Simulation summary

crystal & space group & method & remark & result \\
\hline
CaAl₂ZrO₆ & #146 & LDA & - & hole mass (harmonic mean over directions) 1.775 m_e \\
BaCaCdSe₃ & #63 & TASK & - & hole mass (harmonic mean over directions) 0.607 m_e \\
CsInTe₂ & #119 & r2SCAN & - & hole mass (harmonic mean over directions) 0.860 m_e \\
CaZrHf₂O₇ & #5 & PBEsol & doubtful & hole mass (harmonic mean over directions) 2.408 m_e \\
K₄PdPtS₄ & #8 & r²SCAN-L & doubtful & hole mass (harmonic mean over directions) 1.669 m_e \\
Al₄CS₂O₂ & #36 & r2SCAN & - & hole mass (harmonic mean over directions) 0.685 m_e; highest zone-centre vibration of the computed cell 851.0 cm⁻¹ \\
lithium hexafluoroniobate & #12 & TASK & doubtful & hole mass (harmonic mean over directions) 4.241 m_e \\
NaRbS & #131 & MN15-L & - & hole mass (harmonic mean over directions) 2.612 m_e \\
K₃RbZnAs₂ & #160 & PBEsol & - & hole mass (harmonic mean over directions) 1.994 m_e; shear modulus (Hill average) 7.81 GPa; Young's modulus (Hill average) 20.13 GPa; elastic constant C11 28.75 GPa; elastic constant C12 9.92 GPa \\
Cd₃Zn₂STe₄ & #44 & r2SCAN & - & hole mass (harmonic mean over directions) 0.259 m_e \\
MgPb₂S₃ & #71 & HSE06 & doubtful & hole mass (harmonic mean over directions) 0.378 m_e \\
KAg₃TiSe₄ & #215 & GAM & - & hole mass (harmonic mean over directions) 0.778 m_e; shear modulus (Hill average) 4.60 GPa; Young's modulus (Hill average) 12.88 GPa; elastic constant C11 33.45 GPa; elastic constant C12 15.66 GPa \\
CsCd₂BO₃BrCl & #146 & r2SCAN & - & hole mass (harmonic mean over directions) 2.181 m_e \\
Pb₃CdSe₂Te₂ & #160 & PBEsol & - & hole mass (harmonic mean over directions) 0.466 m_e \\
LaTeF & #194 & r2SCAN & - & hole mass (harmonic mean over directions) 0.443 m_e \\
Cs₅AgI₄ & #139 & r2SCAN & - & hole mass (harmonic mean over directions) 1.018 m_e \\
SnSi₆C₇ & #160 & r2SCAN & - & hole mass (harmonic mean over directions) 0.603 m_e \\
CsRbThPbS₄ & #10 & PBEsol & - & hole mass (harmonic mean over directions) 0.611 m_e; shear modulus (Hill average) 21.66 GPa; Young's modulus (Hill average) 55.13 GPa; highest zone-centre vibration of the computed cell 285.7 cm⁻¹; energy of mixing from Rb2ThPbS4 and Cs2ThPbS4 in the P2/m structure -4.576 meV/atom; Poisson's ratio (Hill average) 0.273 \\
K₂BaCd₂O₄ & #12 & r2SCAN & doubtful & hole mass (harmonic mean over directions) 2.432 m_e \\
Hf2TiSe3S3 & P1 & HSE03 & - & hole mass (harmonic mean over directions) 0.294 m_e \\
Sb₄SSeTe₄ & #8 & rVV10 & doubtful: the gap is so narrow that the bands may be inverted & hole mass (harmonic mean over directions) 0.207 m_e \\
NaLaSe₂ & #166 & LDA & - & hole mass (harmonic mean over directions) 1.118 m_e \\
In₃Al₂P₂As₃ & #160 & optB88-vdW & - & hole mass (harmonic mean over directions) 0.081 m_e \\
SnBiO₂Cl & #107 & LDA & - & hole mass (harmonic mean over directions) 2.071 m_e \\
Li2SiN2 & I4/mmm & LDA & - & hole mass (harmonic mean over directions) 1.254 m_e \\
Zn₆SnO₈ & #225 & MS1 & - & hole mass (harmonic mean over directions) 0.837 m_e \\
NbIrPb & F-43m & LDA & doubtful & hole mass (harmonic mean over directions) 0.381 m_e \\
Sr₂CdPbS₄ & #10 & PBEsol & - & hole mass (harmonic mean over directions) 0.520 m_e; shear modulus (Hill average) 28.00 GPa; Young's modulus (Hill average) 72.69 GPa; Poisson's ratio (Hill average) 0.298; longitudinal speed of sound in a polycrystal 4.312 km/s \\
TlGeSbBr₆ & #149 & PBEsol & - & hole mass (harmonic mean over directions) 0.478 m_e; shear modulus (Hill average) 5.00 GPa; Young's modulus (Hill average) 13.55 GPa; elastic constant C11 28.16 GPa; elastic constant C12 17.74 GPa \\
NaSrLaBr₆ & #143 & HSE06 & doubtful & hole mass (harmonic mean over directions) 1.997 m_e \\
MgZn₃Se₄ & #38 & HLE17 & - & hole mass (harmonic mean over directions) 0.686 m_e \\
Cd₂Sn₂SSe₃ & #156 & rMS-RPBEl & - & hole mass (harmonic mean over directions) 0.645 m_e \\